DFT results

Within r²SCAN, the bcc W(110) / Rh2Si-terminated MnP-type RhSi(101) junction (listed from the bottom up, matched at 11:3 surface cells, strained by up to 2.2%, each crystal's close-packed rows turned from the last one's by 4°) (remark: an idealized interface) is found to have an interfacial layer separation between the bottom W and the top RhSi of 2.24 Å, a nearest-neighbour W–Si distance from the lower W to the upper RhSi of 2.58 Å and a nearest-neighbour W–Rh distance from the lower W to the upper RhSi of 2.53 Å. the fcc Ir(111) / 1 atomic plane of bcc Mo(110) / fcc Ir(111) junction (stack listed bottom to top, 15:14:15 surface unit cells, maximum strain 1.4%, twist between close-packed rows of successive crystals 11° then 11°, leads twinned) was studied in r²SCAN (remark: an idealized interface; a layer is distorted or partly rebuilt), where its vertical distance between the facing atomic planes of Mo and the Ir below it equals 2.18 Å and its Ir–Mo distance of closest approach between the Mo interlayer and the Ir beneath it equals 2.67 Å. Within r²SCAN, the C54 TiSi2(001) / 4 atomic planes of hcp Ti(0001) / C54 TiSi2(001) junction (bottom/middle/top, coincidence cell of 7:19:7 surface cells, strained by ≤ 1.2%, close-packed rows at 11° (middle vs bottom) and 11° (top vs middle), c > b > a) (remark: an idealized interface; a lower structure may exist) is found to have an interlayer spacing (between the Ti and the upper TiSi2) of 2.15 Å, a min. interfacial d(Ti-Si) (Ti layer to top TiSi₂) of 2.49 Å and a shortest Ti-Ti distance (between the Ti and the upper TiSi2) of 2.62 Å. Within r²SCAN, the bcc Mo(110) / 1 atomic plane of rock-salt TiN(001) / bcc Mo(110) junction (stack listed bottom to top, 7:5:7 surface unit cells, maximum strain 2.6%, twist between close-packed rows of successive crystals 9° then 9°) (remark: an idealized interface; a layer is distorted or partly rebuilt) is found to have an interlayer distance from the underlying Mo to the TiN of 2.38 Å, a shortest Mo-N distance across the bottom TiN/Mo interface of 2.08 Å and a shortest Mo-Ti distance across the bottom TiN/Mo interface of 2.64 Å. the rocksalt-TiC(001)/fcc-Rh(111) interface (stack order bottom → top, 10:15 coincidence-lattice match, strained by at most 1%, twist angle 4° between consecutive crystals' close-packed rows) was studied in r²SCAN (remark: an idealized interface), where its interlayer spacing (between the lower TiC and the upper Rh) equals 2.15 Å, its shortest C–Rh bond length across the TiC(bottom)/Rh(top) interface equals 2.08 Å and its shortest Ti–Rh bond length across the TiC(bottom)/Rh(top) interface equals 2.49 Å. the fcc rhodium (111) junction with a 4-atomic-plane rock-salt ZrN(001) liner (stacking sequence from the bottom, 5:3:5 surface-cell match, coherency strain at most 1.6%, relative azimuthal rotation of close-packed rows between neighbours 14° then 14°, untwinned leads of identical orientation) was studied in r²SCAN (remark: an idealized interface), where its interlayer distance from the ZrN to the overlying Rh equals 2.61 Å, its shortest N–Rh interatomic distance at the upper Rh/ZrN interface equals 3.10 Å and its shortest Zr–Rh interatomic distance at the upper Rh/ZrN interface equals 2.60 Å. the fcc iridium (111) junction with a 2-atomic-plane rock-salt TiN(001) liner (stack listed bottom to top, 16:11:16 surface unit cells, maximum strain 2.4%, twist between close-packed rows of successive crystals 4° then 4°, leads twinned) was studied in r²SCAN (remark: an idealized interface), where its interlayer distance from the underlying Ir to the TiN equals 2.38 Å, its shortest Ir-N distance across the bottom TiN/Ir interface equals 2.20 Å and its shortest Ir-Ti distance across the bottom TiN/Ir interface equals 2.51 Å. Within r²SCAN, the fcc copper (111) junction with a 4-atomic-plane rock-salt TiC(001) liner (stacking sequence from the bottom, 5:3:5 surface-cell match, coherency strain at most 1.8%, relative azimuthal rotation of close-packed rows between neighbours 14° then 14°, untwinned leads of identical orientation) (remark: an idealized interface) is found to have an interlayer distance from the underlying Cu to the TiC of 1.96 Å, a shortest Cu-C distance across the bottom TiC/Cu interface of 1.93 Å and a shortest Cu-Ti distance across the bottom TiC/Cu interface of 2.75 Å. Within r²SCAN, the fcc Cu(111)/hcp Ru(0001) interface (listed from the bottom up, coherent, strained by up to 3.5%, close-packed rows parallel) (remark: an idealized interface) is found to have an interface distance d_int between the bottom Cu and top Ru slabs of 2.18 Å and a shortest Cu–Ru distance across the interface between the lower Cu and upper Ru slabs of 2.65 Å. Within r²SCAN, the fcc Cu(111) / L12 Al3Sc(111) junction (listed from the bottom up, matched at 16:3 surface cells, strained by up to 0.5%, each crystal's close-packed rows turned from the last one's by 30°) (remark: an idealized interface) is found to have an interfacial layer separation between the bottom Cu and the top Al₃Sc of 2.22 Å, a nearest-neighbour Cu–Al distance from the lower Cu to the upper Al₃Sc of 2.40 Å and a nearest-neighbour Cu–Sc distance from the lower Cu to the upper Al₃Sc of 2.58 Å. Within r²SCAN, the bcc W(110)/CsCl-type RuAl(110) interface (stack order bottom → top, 11:6 coincidence-lattice match, strained by at most 0.9%, twist angle 9° between consecutive crystals' close-packed rows) (remark: an idealized interface) is found to have an interfacial layer separation between the bottom W and the top RuAl of 2.31 Å, a nearest-neighbour W–Al distance from the lower W to the upper RuAl of 2.64 Å and a nearest-neighbour W–Ru distance from the lower W to the upper RuAl of 2.46 Å. the fcc Cu(111) / 3 atomic planes of hcp Ti(0001) / 7 atomic planes of N-terminated rock-salt TiN(111) / fcc Cu(111) junction (listed from the bottom up, matched at 13:9:9:13 surface cells, strained by up to 2.1%, each crystal's close-packed rows turned from the last one's by 14° then 0° then 14°, the two leads aligned) was studied in r²SCAN (remark: an idealized interface), where its interlayer spacing (between the Ti and the TiN) equals 1.16 Å, its shortest Ti-N distance (between the Ti and the TiN) equals 2.06 Å and its shortest Ti-Ti distance (between the Ti and the TiN) equals 2.92 Å. Within r²SCAN, the bcc Mo(110) / 3 atomic planes of O-terminated monoclinic MoO2(010) / bcc Mo(110) junction (stack listed bottom to top, 12:3:12 surface unit cells, maximum strain 2.8%, twist between close-packed rows of successive crystals 12° then 12°) (remark: an idealized interface; a layer is distorted or partly rebuilt; a lower structure may exist) is found to have an interlayer distance from the MoO₂ to the overlying Mo of 1.28 Å, a shortest O–Mo interatomic distance at the upper Mo/MoO₂ interface of 2.03 Å and a shortest Mo-Mo distance (between the MoO2 and the upper Mo) of 2.64 Å. the CsCl-type IrAl(110) / Si-terminated fluorite NiSi2(111) junction (listed from the bottom up, strained by up to 1.6%, each crystal's close-packed rows turned from the last one's by 9°) was studied in r²SCAN (remark: an idealized interface), where its interlayer spacing (between the lower IrAl and the upper NiSi2) equals 2.11 Å, its minimum Al–Si separation between the underlying IrAl and the overlying NiSi₂ equals 2.41 Å, its minimum Al–Ni separation between the underlying IrAl and the overlying NiSi₂ equals 2.80 Å, its minimum Ir–Si separation between the underlying IrAl and the overlying NiSi₂ equals 2.32 Å and its minimum Ir–Ni separation between the underlying IrAl and the overlying NiSi₂ equals 2.80 Å. Within r²SCAN, the MnP-type NiSi(010) / CsCl-type IrAl(110) junction (stack order bottom → top, 4:9 coincidence-lattice match, strained by at most 1.9%, twist angle 9° between consecutive crystals' close-packed rows) (remark: an idealized interface) is found to have an interlayer spacing (between the lower NiSi and the upper IrAl) of 2.12 Å, a minimum Si–Al separation between the underlying NiSi and the overlying IrAl of 2.49 Å, a minimum Si–Ir separation between the underlying NiSi and the overlying IrAl of 2.32 Å, a minimum Ni–Al separation between the underlying NiSi and the overlying IrAl of 2.38 Å and a minimum Ni–Ir separation between the underlying NiSi and the overlying IrAl of 2.53 Å. the hcp Ru(0001) / L12 Al3Zr(111) junction (stack order bottom → top, 13:3 coincidence-lattice match, strained by at most 1.3%, twist angle 16° between consecutive crystals' close-packed rows) was studied in r²SCAN (remark: an idealized interface), where its interfacial layer separation between the bottom Ru and the top Al₃Zr equals 2.25 Å, its nearest-neighbour Ru–Al distance from the lower Ru to the upper Al₃Zr equals 2.44 Å and its nearest-neighbour Ru–Zr distance from the lower Ru to the upper Al₃Zr equals 2.64 Å. the CsCl-type NiAl(110) / NaCl-type TaN(111) (15 atomic planes, Ta-terminated) / CsCl-type NiAl(110) junction (stack listed bottom to top, 8:11:8 surface unit cells, maximum strain 2.4%, twist between close-packed rows of successive crystals 8° then 8°) was studied in r²SCAN (remark: an idealized interface; a layer is distorted or partly rebuilt; a lower structure may exist), where its interplanar spacing across the interface between TaN and the upper NiAl equals 2.28 Å, its shortest N–Al interatomic distance at the upper NiAl/TaN interface equals 3.57 Å, its shortest N–Ni interatomic distance at the upper NiAl/TaN interface equals 3.44 Å, its shortest Ta–Al interatomic distance at the upper NiAl/TaN interface equals 2.64 Å and its shortest Ta–Ni interatomic distance at the upper NiAl/TaN interface equals 2.48 Å. Within r²SCAN, a trilayer of hcp Ru(0001), an N-terminated B1 TiN(111) film 3 atomic planes thick, and hcp Ru(0001), listed bottom to top (stack listed bottom to top, 9:7:9 surface unit cells, maximum strain 1.6%, twist between close-packed rows of successive crystals 19° then 19°) (remark: an idealized interface) is found to have an interlayer distance from the underlying Ru to the TiN of 1.74 Å, a shortest Ru-N distance across the bottom TiN/Ru interface of 2.02 Å and a shortest Ru-Ti distance across the bottom TiN/Ru interface of 2.87 Å. Within r²SCAN, the W-terminated WC-type WC(0001) / fcc Rh(111) junction (listed from the bottom up, matched at 13:16 surface cells, strained by up to 1.2%, each crystal's close-packed rows turned from the last one's by 14°) (remark: an idealized interface; a lower structure may exist) is found to have an interlayer spacing (between the lower WC and the upper Rh) of 2.05 Å, a shortest C–Rh bond length across the WC(bottom)/Rh(top) interface of 3.41 Å and a shortest W–Rh bond length across the WC(bottom)/Rh(top) interface of 2.61 Å. the hcp Ru(0001) / 7 atomic planes of Ta-terminated rock-salt TaN(111) / 3 atomic planes of hcp Ru(0001) / fcc Cu(111) junction (listed from the bottom up, matched at 12:9:12:13 surface cells, strained by up to 1.4%, each crystal's close-packed rows turned from the last one's by 30° then 30° then 16°) was studied in r²SCAN (remark: an idealized interface; a lower structure may exist), where its interlayer distance from the underlying Ru to the TaN equals 2.23 Å, its shortest Ru-N distance across the bottom TaN/Ru interface equals 3.68 Å and its shortest Ru-Ta distance across the bottom TaN/Ru interface equals 2.46 Å. Within r²SCAN, the bcc Mo(110) / 4 atomic planes of hcp Ti(0001) / fcc Cu(111) junction (listed from the bottom up, matched at 10:9:12 surface cells, strained by up to 1.9%, each crystal's close-packed rows turned from the last one's by 0° then 29°) (remark: an idealized interface) is found to have an interplanar spacing across the interface between Ti and the upper Cu of 2.25 Å and a shortest interatomic distance between the Ti layer and the Cu above it of 2.48 Å. Within r²SCAN, the fcc Ir(111) / 4 atomic planes of fcc Rh(111) / fcc Ir(111) junction (lowest layer first, largest strain 0.8%, close-packed atomic rows parallel, two aligned leads) (remark: an idealized interface) is found to have a vertical distance between the facing atomic planes of Rh and the Ir below it of 2.20 Å and an Ir–Rh distance of closest approach between the Rh interlayer and the Ir beneath it of 2.70 Å. the fcc Rh(111) / D022 Al3Ti(112) junction (stack order bottom → top, 13:3 coincidence-lattice match, strained by at most 2.2%, twist angle 21° between consecutive crystals' close-packed rows) was studied in r²SCAN (remark: an idealized interface), where its interfacial layer separation between the bottom Rh and the top Al₃Ti equals 2.11 Å, its nearest-neighbour Rh–Al distance from the lower Rh to the upper Al₃Ti equals 2.36 Å and its nearest-neighbour Rh–Ti distance from the lower Rh to the upper Al₃Ti equals 2.28 Å. Within r²SCAN, a trilayer of hcp Ru(0001), an Ta-terminated B1 TaN(111) film 15 atomic planes thick, and hcp Ru(0001), listed bottom to top (stack listed bottom to top, 4:3:4 surface unit cells, maximum strain 0.3%, twist between close-packed rows of successive crystals 30° then 30°) (remark: an idealized interface; a lower structure may exist) is found to have an interlayer distance from the TaN to the overlying Ru of 2.21 Å, a shortest N–Ru interatomic distance at the upper Ru/TaN interface of 3.62 Å and a shortest Ta–Ru interatomic distance at the upper Ru/TaN interface of 2.45 Å.